DFT-HSE06 run on SnHf3Se8 in P2 (remark: doubtful) finished: theoretical electronic band gap = 0.32 eV
DFT-r2SCAN run on AlRhRu4Mo2 in R-3m finished: D_calc = 10.65 g/cm³, mean nearest-neighbour (NN) spacing = 2.528 angstrom, unit-cell parameter a = 4.299 angstrom, lattice parameter c = 21.22 angstrom, ⟨d⟩ from the Rh site to its 14 NNs = 2.808 angstrom
PBEsol on HSE06 bands + spin-orbit coupling run on aluminum nitride (AlN), (11-20)-plane biaxial strain: -1.6% finished: direction-averaged μ_e at room temperature = 696.6 cm²/(V s), mean electron mobility in the plane of strain at room temperature = 621.7 cm²/(V s), electron mobility μ_e normal to the strain plane at room temperature = 846.2 cm²/(V s), orientation-averaged mobility of holes at room temperature = 72.94 cm²/(V s), average μ_h in the strain plane at room temperature = 91.22 cm²/(V s), component of the hole mobility tensor normal to the strained plane at room temperature = 36.38 cm²/(V s) [experiment: unstrained AlN (P63mc): electron mobility 426 cm²/(V s), hole mobility 14 cm²/(V s) (298 K)]
PET-OMat-S (machine-learned potential) run on Sn2Ge5C in Cmm2, -0.8% biaxial strain in the (100) plane (remark: without LO-TO splitting) finished: maximum zone-center phonon frequency (no LO-TO splitting) = 474 cm^-1